scalar-relativistic CCSD(T) predicts that an isolated pair of neutral B and Tc atoms (lowest electronic state found, classical scattering by the repulsive part of the potential, by centre-of-mass energy) (remark: not checked against measurements) has a σMT(E = 100 eV) of 2.32 Å², a σMT(E = 300 eV) of 1.34 Å², a σMT(E = 1000 eV) of 0.611 Å² and a σMT(E = 3000 eV) of 0.263 Å². scalar-relativistic PBE0 gives an isolated pair of neutral Mn and Se atoms (lowest electronic state found, classical scattering by the repulsive part of the potential, by centre-of-mass energy) (remark: not checked against measurements) a σMT(E = 100 eV) of 3.78 Å², a σMT(E = 300 eV) of 2.34 Å², a σMT(E = 1000 eV) of 1.22 Å² and a σMT(E = 3000 eV) of 0.609 Å². scalar-relativistic LDA gives an isolated neutral Xe–Pt atom pair (lowest electronic state obtained, classical binary collision, repulsive part of the potential only, energy in the centre-of-mass frame) (remark: not checked against measurements) a σMT(E = 100 eV) of 5.69 Å², a σMT(E = 300 eV) of 3.83 Å², a σMT(E = 1000 eV) of 2.25 Å² and a σMT(E = 3000 eV) of 1.27 Å². scalar-relativistic CCSD(T) gives an isolated neutral Si–Pb atom pair (lowest electronic state obtained, classical binary collision, repulsive part of the potential only, energy in the centre-of-mass frame) (remark: not checked against measurements; less sure, as one determinant describes the pair poorly) a σMT(E = 1000 eV) of 1.40 Å². scalar-relativistic r2SCAN gives an isolated neutral In–Pt atom pair (lowest electronic state obtained, classical binary collision, repulsive part of the potential only, energy in the centre-of-mass frame) (remark: not checked against measurements) a σMT(E = 100 eV) of 5.61 Å², a σMT(E = 300 eV) of 3.71 Å², a σMT(E = 1000 eV) of 2.14 Å² and a σMT(E = 3000 eV) of 1.21 Å². scalar-relativistic r2SCAN predicts that an isolated neutral Rh–Re atom pair (lowest electronic state obtained, classical binary collision, repulsive part of the potential only, energy in the centre-of-mass frame) (remark: not checked against measurements) has a σMT(E = 100 eV) of 4.79 Å², a σMT(E = 300 eV) of 3.28 Å², a σMT(E = 1000 eV) of 1.97 Å² and a σMT(E = 3000 eV) of 1.12 Å². scalar-relativistic r2SCAN predicts that an isolated neutral He–Lu atom pair (lowest electronic state obtained, classical binary collision, repulsive part of the potential only, energy in the centre-of-mass frame) (remark: not checked against measurements) has a σMT(E = 100 eV) of 1.72 Å², a σMT(E = 300 eV) of 0.880 Å², a σMT(E = 1000 eV) of 0.377 Å² and a σMT(E = 3000 eV) of 0.153 Å². scalar-relativistic ωB97M-V predicts that an isolated neutral P–Cu atom pair (lowest electronic state obtained, classical binary collision, repulsive part of the potential only, energy in the centre-of-mass frame) (remark: not checked against measurements) has a σMT(E = 100 eV) of 2.90 Å², a σMT(E = 300 eV) of 1.76 Å², a σMT(E = 1000 eV) of 0.911 Å² and a σMT(E = 3000 eV) of 0.426 Å². scalar-relativistic ωB97M-V predicts that an isolated pair of neutral Zn and Rh atoms (lowest electronic state found, classical scattering by the repulsive part of the potential, by centre-of-mass energy) (remark: not checked against measurements) has a σMT(E = 100 eV) of 4.17 Å², a σMT(E = 300 eV) of 2.62 Å², a σMT(E = 1000 eV) of 1.44 Å² and a σMT(E = 3000 eV) of 0.785 Å². scalar-relativistic PBE0 gives an isolated neutral F–Tl atom pair (lowest electronic state obtained, classical binary collision, repulsive part of the potential only, energy in the centre-of-mass frame) (remark: not checked against measurements) a σMT(E = 100 eV) of 3.46 Å², a σMT(E = 300 eV) of 2.10 Å², a σMT(E = 1000 eV) of 1.08 Å² and a σMT(E = 3000 eV) of 0.527 Å². scalar-relativistic ωB97M-V predicts that an isolated neutral Ge–Rh atom pair (lowest electronic state obtained, classical binary collision, repulsive part of the potential only, energy in the centre-of-mass frame) (remark: not checked against measurements) has a σMT(E = 100 eV) of 4.31 Å², a σMT(E = 300 eV) of 2.78 Å², a σMT(E = 1000 eV) of 1.51 Å² and a σMT(E = 3000 eV) of 0.811 Å². scalar-relativistic CCSD(T) gives an isolated neutral C–Ga atom pair (lowest electronic state obtained, classical binary collision, repulsive part of the potential only, energy in the centre-of-mass frame) (remark: not checked against measurements) a σMT(E = 100 eV) of 2.12 Å², a σMT(E = 300 eV) of 1.15 Å², a σMT(E = 1000 eV) of 0.547 Å² and a σMT(E = 3000 eV) of 0.226 Å². scalar-relativistic LDA predicts that an isolated neutral As–Pt atom pair (lowest electronic state obtained, classical binary collision, repulsive part of the potential only, energy in the centre-of-mass frame) (remark: not checked against measurements) has a σMT(E = 100 eV) of 4.64 Å², a σMT(E = 300 eV) of 3.10 Å², a σMT(E = 1000 eV) of 1.76 Å² and a σMT(E = 3000 eV) of 0.982 Å². scalar-relativistic Hartree-Fock gives an isolated neutral Y–Pb atom pair (lowest electronic state obtained, classical binary collision, repulsive part of the potential only, energy in the centre-of-mass frame) (remark: not checked against measurements) a σMT(E = 100 eV) of 5.91 Å², a σMT(E = 300 eV) of 3.67 Å², a σMT(E = 1000 eV) of 2.07 Å² and a σMT(E = 3000 eV) of 1.13 Å². scalar-relativistic ωB97M-V gives an isolated neutral Sr–Au atom pair (lowest electronic state obtained, classical binary collision, repulsive part of the potential only, energy in the centre-of-mass frame) (remark: not checked against measurements) a σMT(E = 100 eV) of 5.20 Å², a σMT(E = 300 eV) of 3.39 Å², a σMT(E = 1000 eV) of 1.96 Å² and a σMT(E = 3000 eV) of 1.08 Å². scalar-relativistic MP2 gives an isolated neutral Ba–Tl atom pair (lowest electronic state obtained, classical binary collision, repulsive part of the potential only, energy in the centre-of-mass frame) (remark: not checked against measurements) a σMT(E = 100 eV) of 6.35 Å², a σMT(E = 300 eV) of 4.07 Å², a σMT(E = 1000 eV) of 2.37 Å² and a σMT(E = 3000 eV) of 1.32 Å². scalar-relativistic PBE0 gives an isolated neutral Mg–La atom pair (lowest electronic state obtained, classical binary collision, repulsive part of the potential only, energy in the centre-of-mass frame) (remark: not checked against measurements) a σMT(E = 100 eV) of 4.32 Å², a σMT(E = 300 eV) of 2.35 Å², a σMT(E = 1000 eV) of 1.17 Å² and a σMT(E = 3000 eV) of 0.555 Å². scalar-relativistic PBE0 gives an isolated neutral Ag–Au atom pair (lowest electronic state obtained, classical binary collision, repulsive part of the potential only, energy in the centre-of-mass frame) (remark: not checked against measurements) a σMT(E = 100 eV) of 5.60 Å², a σMT(E = 300 eV) of 3.66 Å², a σMT(E = 1000 eV) of 2.11 Å² and a σMT(E = 3000 eV) of 1.19 Å². scalar-relativistic CCSD(T) gives an isolated neutral Ni–Cu atom pair (lowest electronic state obtained, classical binary collision, repulsive part of the potential only, energy in the centre-of-mass frame) (remark: not checked against measurements; less sure, as one determinant describes the pair poorly) a σMT(E = 100 eV) of 3.37 Å². scalar-relativistic ωB97M-V gives an isolated neutral Co–Rh atom pair (lowest electronic state obtained, classical binary collision, repulsive part of the potential only, energy in the centre-of-mass frame) (remark: not checked against measurements) a σMT(E = 100 eV) of 3.74 Å², a σMT(E = 300 eV) of 2.41 Å², a σMT(E = 1000 eV) of 1.37 Å² and a σMT(E = 3000 eV) of 0.749 Å². scalar-relativistic ωB97M-V gives an isolated neutral Nb–Xe atom pair (lowest electronic state obtained, classical binary collision, repulsive part of the potential only, energy in the centre-of-mass frame) (remark: not checked against measurements) a σMT(E = 100 eV) of 5.89 Å², a σMT(E = 300 eV) of 3.63 Å², a σMT(E = 1000 eV) of 1.94 Å² and a σMT(E = 3000 eV) of 1.04 Å². scalar-relativistic r2SCAN predicts that an isolated neutral As–Xe atom pair (lowest electronic state obtained, classical binary collision, repulsive part of the potential only, energy in the centre-of-mass frame) (remark: not checked against measurements) has a σMT(E = 100 eV) of 5.24 Å², a σMT(E = 300 eV) of 3.19 Å², a σMT(E = 1000 eV) of 1.75 Å² and a σMT(E = 3000 eV) of 0.911 Å². scalar-relativistic r2SCAN gives an isolated neutral P–I atom pair (lowest electronic state obtained, classical binary collision, repulsive part of the potential only, energy in the centre-of-mass frame) (remark: not checked against measurements) a σMT(E = 100 eV) of 4.52 Å², a σMT(E = 300 eV) of 2.62 Å², a σMT(E = 1000 eV) of 1.32 Å² and a σMT(E = 3000 eV) of 0.627 Å². scalar-relativistic PBE0 gives a system of two uncharged Y atoms in free space (lowest electronic state obtained, classical binary collision, repulsive part of the potential only, energy in the centre-of-mass frame) (remark: not checked against measurements) a σMT(E = 100 eV) of 5.02 Å², a σMT(E = 300 eV) of 3.12 Å², a σMT(E = 1000 eV) of 1.64 Å² and a σMT(E = 3000 eV) of 0.849 Å². scalar-relativistic PBE0 predicts that an isolated neutral N–Ti atom pair (lowest electronic state obtained, classical binary collision, repulsive part of the potential only, energy in the centre-of-mass frame) (remark: not checked against measurements) has a σMT(E = 100 eV) of 1.93 Å², a σMT(E = 300 eV) of 1.15 Å², a σMT(E = 1000 eV) of 0.526 Å² and a σMT(E = 3000 eV) of 0.211 Å². scalar-relativistic PBE0 predicts that an isolated pair of neutral Ca and Au atoms (lowest electronic state found, classical scattering by the repulsive part of the potential, by centre-of-mass energy) (remark: not checked against measurements) has a σMT(E = 100 eV) of 4.40 Å², a σMT(E = 300 eV) of 2.77 Å², a σMT(E = 1000 eV) of 1.54 Å² and a σMT(E = 3000 eV) of 0.812 Å². scalar-relativistic MP2 gives an isolated neutral Li–V atom pair (lowest electronic state obtained, classical binary collision, repulsive part of the potential only, energy in the centre-of-mass frame) (remark: not checked against measurements; less sure, as one determinant describes the pair poorly) a σMT(E = 100 eV) of 1.55 Å², a σMT(E = 300 eV) of 0.740 Å², a σMT(E = 1000 eV) of 0.295 Å² and a σMT(E = 3000 eV) of 0.106 Å². scalar-relativistic PBE0 predicts that an isolated neutral P–Re atom pair (lowest electronic state obtained, classical binary collision, repulsive part of the potential only, energy in the centre-of-mass frame) (remark: not checked against measurements) has a σMT(E = 100 eV) of 3.97 Å², a σMT(E = 300 eV) of 2.47 Å², a σMT(E = 1000 eV) of 1.30 Å² and a σMT(E = 3000 eV) of 0.667 Å². scalar-relativistic r2SCAN predicts that an isolated neutral Rb–I atom pair (lowest electronic state obtained, classical binary collision, repulsive part of the potential only, energy in the centre-of-mass frame) (remark: not checked against measurements) has a σMT(E = 100 eV) of 5.89 Å², a σMT(E = 300 eV) of 3.51 Å², a σMT(E = 1000 eV) of 1.87 Å² and a σMT(E = 3000 eV) of 0.982 Å². scalar-relativistic CCSD(T) gives an isolated pair of neutral Mg and Ni atoms (lowest electronic state found, classical scattering by the repulsive part of the potential, by centre-of-mass energy) (remark: not checked against measurements; less sure, as one determinant describes the pair poorly) a σMT(E = 100 eV) of 2.77 Å², a σMT(E = 300 eV) of 1.64 Å², a σMT(E = 1000 eV) of 0.781 Å² and a σMT(E = 3000 eV) of 0.358 Å². scalar-relativistic PBE0 predicts that an isolated neutral F–La atom pair (lowest electronic state obtained, classical binary collision, repulsive part of the potential only, energy in the centre-of-mass frame) (remark: not checked against measurements; the basis may hold a barely bound electron too tightly) has a σMT(E = 3000 eV) of 0.464 Å². scalar-relativistic LDA gives an isolated neutral Ar–Ru atom pair (lowest electronic state obtained, classical binary collision, repulsive part of the potential only, energy in the centre-of-mass frame) (remark: not checked against measurements) a σMT(E = 100 eV) of 3.81 Å², a σMT(E = 300 eV) of 2.37 Å², a σMT(E = 1000 eV) of 1.27 Å² and a σMT(E = 3000 eV) of 0.618 Å².